formula  system  measured  theory  ionisation energy by G0W0 [eV]  electron affinity by G0W0 [eV]
cassiterite (tin(IV) oxide)  (110) face  SnO2 (P42/mnm): ionisation energy 8.6 eV, electron affinity 4.9 eV  G0W0@r2SCAN, with the vacuum from r2SCAN  9.56  6.26